DFT results

| compound | space group | case | experimental value | functional | remark | result |
|---|---|---|---|---|---|---|
| rock-salt CdSe | - | - | CdSe (cadmoselite, wurtzite type, P63mc): density = 5.66 g/cm³ (X-ray density) | DFT (PBEsol) | - | volumetric mass density 7.102 g/cm^3; mean nearest-neighbor separation 2.818 Å; lattice parameter a 5.636 Å; shortest Cd nearest-neighbor distance 2.818 Å |
| zinc indium gallium oxide ZnInGaO₄ | R3m, rhombohedral | - | ZnInGaO4 (amorphous): density = 5.9 g/cm³ (film, X-ray reflectivity) | DFT (PBE) | - | volumetric mass density 6.140 g/cm^3; mean nearest-neighbor separation 2.009 Å; lattice parameter a 3.356 Å; cell parameter along the c axis 26.11 Å; mean bond length between the Zn site and its 5 nearest neighbours 2.122 Å |
| O₆Si₂Zr | C222, orthorhombic | - | - | DFT (PBE) | - | volumetric mass density 2.585 g/cm^3; mean nearest-neighbor separation 1.664 Å; lattice parameter a 5.204 Å; unit-cell parameter b 9.958 Å; cell parameter along the c axis 6.034 Å; mean bond length between the Zr site and its 4 nearest neighbours 1.958 Å |
| HgPb₃STe₃ | P3m1, trigonal | - | - | DFT (PBEsol) | - | volumetric mass density 6.955 g/cm^3; mean nearest-neighbor separation 2.972 Å; lattice parameter a 5.206 Å; cell parameter along the c axis 12.58 Å; average Pb-site bond length (first coordination sphere) 3.021 Å |
| Fe-Cu-Ni compound Fe₄CuNi₂ | R3̄m, rhombohedral | - | - | DFT (PBE) | - | volumetric mass density 8.133 g/cm^3; mean nearest-neighbor separation 2.414 Å; lattice parameter a 4.070 Å; cell parameter along the c axis 17.26 Å; mean bond length between the Cu site and its 8 nearest neighbours 2.508 Å |
| CaCu₂O₈Sb₂Sr₂ | I4/mmm, tetragonal | - | - | PBE+D3(BJ) | - | volumetric mass density 5.601 g/cm^3; mean nearest-neighbor separation 2.117 Å; lattice parameter a 3.710 Å; cell parameter along the c axis 30.76 Å; average Sb-site bond length (first coordination sphere) 1.933 Å |
| BiO₄Sb | Pnna, orthorhombic | at a pressure of 5 GPa | - | DFT (PBEsol) | - | volumetric mass density 8.435 g/cm^3; mean nearest-neighbor separation 1.999 Å; shortest Bi nearest-neighbor distance 2.152 Å |
| ordered Ga₀.₅Al₀.₅Bi | P4̄m2, tetragonal | - | - | DFT (PBE) | - | volumetric mass density 6.385 g/cm^3; mean nearest-neighbor separation 2.789 Å; lattice parameter a 4.566 Å; cell parameter along the c axis 6.420 Å; mean bond length between the Bi site and its 4 nearest neighbours 2.791 Å |
| Ti-Co compound TiCo | Pm3̄m, cubic | -3% equibiaxial strain in (001) | - | DFT (PBEsol) | not the ground state | volumetric mass density 7.141 g/cm^3; mean nearest-neighbor separation 2.530 Å; shortest Ti–neighbor distance in the first coordination shell 2.530 Å; maximum first-shell Ti–neighbour separation r_max 2.530 Å; strain component in the direction normal to (001) 4.199 % |
| magnesium calcium zinc oxide MgCa₂Zn₂O₅ | R3m, rhombohedral | - | - | DFT (PBE) | - | volumetric mass density 3.607 g/cm^3; mean nearest-neighbor separation 2.040 Å; lattice parameter a 3.439 Å; cell parameter along the c axis 42.49 Å; mean bond length between the Ca site and its 4 nearest neighbours 2.204 Å |
| ScBiO2Te | I4mm | - | - | DFT (PBEsol) | - | volumetric mass density 7.701 g/cm^3; mean nearest-neighbor separation 2.394 Å; lattice parameter a 3.815 Å; cell parameter along the c axis 12.26 Å; mean bond length between the Te site and its 12 nearest neighbours 3.357 Å |
| zirconium titanium nitride ZrTiN | Pmn2₁, orthorhombic | - | - | DFT (PBE) | - | volumetric mass density 5.917 g/cm^3; mean nearest-neighbor separation 2.152 Å; lattice parameter a 3.176 Å; unit-cell parameter b 5.217 Å; cell parameter along the c axis 5.185 Å; mean bond length between the Zr site and its 3 nearest neighbours 2.266 Å |
| strontium neodymium vanadium oxide SrNdV₂O₅ | P4/mmm, tetragonal | - | - | DFT (PBEsol) | - | volumetric mass density 6.481 g/cm^3; mean nearest-neighbor separation 2.071 Å; lattice parameter a 3.829 Å; cell parameter along the c axis 7.230 Å; mean bond length between the Sr site and its 12 nearest neighbours 2.752 Å |
| BGaSb₂ | P3m1, trigonal | - | - | DFT (LDA) | - | volumetric mass density 6.014 g/cm^3; mean nearest-neighbor separation 2.364 Å; lattice parameter a 3.941 Å; cell parameter along the c axis 6.651 Å; mean bond length between the B site and its 4 nearest neighbours 2.353 Å |
| rock-salt NZr | Fm3̄m, cubic | - | density = 7 g/cm³ (ceramic, true specific gravity), a = 4.62 Å (NaCl type (B1)) | DFT (PBE) | - | volumetric mass density 7.177 g/cm^3; lattice parameter a 4.601 Å; mean bond length between the Zr site and its 6 nearest neighbours 2.300 Å |
| Mg3S2Se | P3m1 | - | - | DFT (PBEsol) | - | volumetric mass density 2.525 g/cm^3; mean nearest-neighbor separation 2.464 Å; lattice parameter a 4.059 Å; cell parameter along the c axis 9.959 Å; mean bond length between the Mg site and its 4 nearest neighbours 2.488 Å |
| ordered PbHf₀.₅Ti₀.₅O₃ | Fm3̄m, cubic | ε_[110] = +1.2%, uniaxial | - | DFT (r2SCAN) | - | volumetric mass density 9.327 g/cm^3; mean nearest-neighbor separation 2.140 Å; shortest Pb–neighbor distance in the first coordination shell 2.787 Å; maximum first-shell Pb–neighbour separation r_max 2.913 Å; average lateral strain -0.353 % |
| hafnium tungsten vanadium oxide HfWV₂O₈ | Cmmm, orthorhombic | ferromagnetic (010) planes stacked antiferromagnetically | - | DFT (PBE) | - | volumetric mass density 7.277 g/cm^3; mean nearest-neighbor separation 1.971 Å |
| palladium silicide PdSi | P2₁3, cubic | - | PdSi (Pnma): density = 7.69 g/cm³ | DFT (PBE) | - | volumetric mass density 7.684 g/cm^3; mean nearest-neighbor separation 2.579 Å; lattice parameter a 4.881 Å; mean bond length between the Pd site and its 13 nearest neighbours 2.803 Å |
| Al₈As₇Bi | Pmm2, orthorhombic | - | - | DFT (PBEsol) | - | volumetric mass density 4.122 g/cm^3; mean nearest-neighbor separation 2.474 Å; lattice parameter a 4.076 Å; unit-cell parameter b 8.159 Å; cell parameter along the c axis 11.50 Å; mean bond length between the Bi site and its 4 nearest neighbours 2.652 Å |
| ordered Ta₀.₅Nb₀.₅W | C2/m, monoclinic | ordered, space group C2/m, 44% unlike pairs | - | DFT (PBEsol) | - | volumetric mass density 16.16 g/cm^3; mean nearest-neighbor separation 2.758 Å; lattice parameter a 5.579 Å; unit-cell parameter b 9.053 Å; cell parameter along the c axis 5.533 Å; β angle of the conventional unit cell 109.4 ° |
| BiLi₂SbTe₄ | Pmma, orthorhombic | - | - | DFT (r2SCAN) | - | volumetric mass density 6.030 g/cm^3; mean nearest-neighbor separation 2.986 Å; lattice parameter a 6.213 Å; unit-cell parameter b 6.051 Å; cell parameter along the c axis 12.53 Å; mean bond length between the Te site and its 6 nearest neighbours 3.090 Å |
| AuAsO2 | R-3m | - | - | DFT (PBE) | - | volumetric mass density 8.500 g/cm^3; mean nearest-neighbor separation 2.096 Å; lattice parameter a 3.298 Å; cell parameter along the c axis 18.90 Å; mean bond length between the As site and its 6 nearest neighbours 2.193 Å |
| F₂LuN₂Nb | P4̄m2, tetragonal | - | - | DFT (PBE) | - | volumetric mass density 7.630 g/cm^3; mean nearest-neighbor separation 2.053 Å; lattice parameter a 3.629 Å; cell parameter along the c axis 5.518 Å; mean bond length between the Nb site and its 4 nearest neighbours 2.044 Å |